Calculated properties

Calculations on a platinum silicide (100)/ilmenite-type calcium stannate (01-12) stack with r2SCAN+rVV10 with HSE06 band edges (remark: this method failed a lab check: a barrier's change between two metals on one substrate) yield an n-SBH of 1.70 eV and a p-SBH of 3.11 eV.

With r²SCAN, we obtain for In substituting for Ge at the interface between GeO<sub>2</sub> and the Ge(001) substrate (1.55×10¹⁴ per cm²) (remark: a nearly equal site gives another shift; a lone dopant may differ; an idealized interface; this method failed its lab check) a solute segregation energy ΔE<sub>seg</sub> referenced to a bulk-like site in Ge of -0.17 eV.

Calculations on cubic carbon(111) on top of bismuth niobate (110) with r2SCAN+rVV10 yield a minimum interfacial distance of 1.39 Å.

With r2SCAN+rVV10, we obtain for Pt(111) on Nb2O5(111) (B-type pentoxide structure) an interlayer distance at the interface of 1.96 Å.

With r2SCAN+rVV10 with HSE06 band edges, we obtain for a PrCd(100)/cadmium oxide (100) stack (remark: this method failed a lab check: a barrier's change between two metals on one substrate; 4f levels left out) an n-SBH of -1.45 eV and a p-SBH of 2.33 eV.

With r2SCAN+rVV10, we obtain for Fm-3m ZrO2(111) on Fm-3m CoSi2(111) (remark: it rests on a soft mode; this method missed its lab check) a film's through-thickness static dielectric constant κ of 37.4.

With a dielectric-dependent hybrid with spin–orbit coupling, we obtain for the strontium stannate/Ba<sub>0.5</sub>Sr<sub>0.5</sub>ZrO<sub>3</sub> heterojunction, pseudomorphic on Ba<sub>0.5</sub>Sr<sub>0.5</sub>ZrO<sub>3</sub>(001) (remark: this method failed a lab check: barrier for electrons) a conduction band offset ΔE<sub>c</sub> (positive if lower in SrSnO<sub>3</sub>) of 1.816 eV.

Calculations on Sn-doped MoSi<sub>2</sub>(001)/Si(110) interface (Sn on Si site) (1.59×10¹⁴ per cm²) with r²SCAN (remark: an idealized interface; this method failed its lab check) yield a change in n-type Schottky barrier height (doped − undoped) of -0.07 eV.

With r2SCAN with HSE06 band edges, we obtain for the β-Ga<sub>2</sub>O<sub>3</sub>(001)–scandium monosilicide interface (remark: this method failed its lab check) an n-SBH of -0.10 eV and a p-SBH of 4.28 eV.

With r2SCAN+rVV10, we obtain for P63/mmc Ta2AlC(0001) on Pm-3m YbHg(111) a work of separation of 2.82 J m-2, a minimum interfacial distance of 2.93 Å and a V<sub>CPD</sub> of 1.61 eV.

With HSE06, we obtain for B-doped ZrSi(001)/Si(111) interface (B on Si site) (1.95×10¹⁴ per cm²) (remark: a nearly equal site gives another shift; the contact is strongly strained; the reference site may not be converged; a lone dopant may differ; an idealized interface; the same calculation in r2SCAN failed its lab check) a solute segregation energy ΔE<sub>seg</sub> referenced to a bulk-like site in Si of -0.86 eV, an energy of segregation to the interface from within ZrSi of -0.58 eV and a partition energy ΔE<sub>part</sub> (ZrSi − Si) of -0.28 eV.

With r2SCAN+rVV10 with HSE06 band edges, we obtain for the CaPtO<sub>3</sub>(110)/cesium hexachloroplatinate (110) interface a valence band offset ΔE<sub>v</sub> (positive if lower in Cs<sub>2</sub>PtCl<sub>6</sub>) of 1.45 eV and a conduction band offset ΔE<sub>c</sub> (positive if lower in Cs<sub>2</sub>PtCl<sub>6</sub>) of 1.41 eV.

Calculations on I-4 Ni3P(100) on Fm-3m TaN(100) with r2SCAN+rVV10 yield a work of separation of 3.31 J m-2, a minimum interfacial distance of 1.91 Å and a V<sub>CPD</sub> of 1.69 eV.

Calculations on MoTeSe on Mo0.25W0.75S2 with r2SCAN+rVV10 with HSE06 band edges (remark: this method failed a lab check: barrier for holes) yield a valence band offset ΔE<sub>v</sub> (positive if lower in MoTeSe) of -0.206 eV.

Calculations on the Zn<sub>0.8125</sub>Cd<sub>0.1875</sub>S<sub>0.875</sub>Te<sub>0.125</sub>/Cd<sub>0.125</sub>Mg<sub>0.875</sub>S<sub>0.9375</sub>Se<sub>0.0625</sub> heterojunction, pseudomorphic on GaAs(001) with HSE06 with spin–orbit coupling yield a conduction band offset ΔE<sub>c</sub> (positive if lower in Zn<sub>0.8125</sub>Cd<sub>0.1875</sub>S<sub>0.875</sub>Te<sub>0.125</sub>) of 0.400 eV, a valence band offset ΔE<sub>v</sub> (positive if lower in Cd<sub>0.125</sub>Mg<sub>0.875</sub>S<sub>0.9375</sub>Se<sub>0.0625</sub>) of 1.304 eV, a theoretical energy gap of Zn<sub>0.8125</sub>Cd<sub>0.1875</sub>S<sub>0.875</sub>Te<sub>0.125</sub> of 2.250 eV and a theoretical energy gap of Cd<sub>0.125</sub>Mg<sub>0.875</sub>S<sub>0.9375</sub>Se<sub>0.0625</sub> of 3.954 eV.

With a dielectric-dependent hybrid with spin–orbit coupling, we obtain for K0.5Na0.5TaO3/LaGaO3 on K0.5Na0.5TaO3(001) a valence band offset ΔE<sub>v</sub> (positive if lower in LaGaO<sub>3</sub>) of -0.127 eV, a theoretical energy gap of K<sub>0.5</sub>Na<sub>0.5</sub>TaO<sub>3</sub> of 3.946 eV and a theoretical energy gap of LaGaO<sub>3</sub> of 5.657 eV.

With r²SCAN, we obtain for crystalline MoWC<sub>2</sub>/a-Al<sub>2</sub>O<sub>3</sub> (remark: a learned potential made the glass; this method failed its lab check) an effective work function (EWF) of 4.248 eV.

Calculations on cobalt monoboride (210) on top of copper indium sulfide (110) with r2SCAN+rVV10 yield a minimum interfacial distance of 2.01 Å and an interface dipole Δ of 0.43 eV.

With r2SCAN+rVV10 with HSE06 band edges, we obtain for the cubic germanium telluride (100)/AlGaAs<sub>2</sub>(100) [zincblende (110)] interface a valence band offset ΔE<sub>v</sub> (positive if lower in AlGaAs<sub>2</sub>) of 0.26 eV and a conduction band offset ΔE<sub>c</sub> (positive if lower in AlGaAs<sub>2</sub>) of -1.21 eV.

Calculations on Pm-3m NbO(110) on Fddd InOF(101) with r2SCAN+rVV10 with HSE06 band edges (remark: this method failed a lab check: a barrier's change between two metals on one substrate) yield an n-SBH of -0.68 eV and a p-SBH of 3.82 eV.

Calculations on largely disordered NiTi/a-ZrO<sub>2</sub> with r²SCAN (remark: a learned potential made the glass; this method failed its lab check) yield an effective work function (EWF) of 3.719 eV.

Calculations on the H-terminated diamond(100)–nickel arsenide interface with r2SCAN with HSE06 band edges (remark: this method failed its lab check) yield an n-SBH of 4.89 eV and a p-SBH of 0.41 eV.

With r²SCAN, we obtain for the SiGe(100)–antimony interface an energy per unit interface area of 0.63 J m-2.

Calculations on crystalline Pt3Ta on amorphous HfO2 with 4.5 O/nm² between them with r²SCAN (remark: a learned potential made the glass; this method failed its lab check) yield an effective work function (EWF) of 5.450 eV.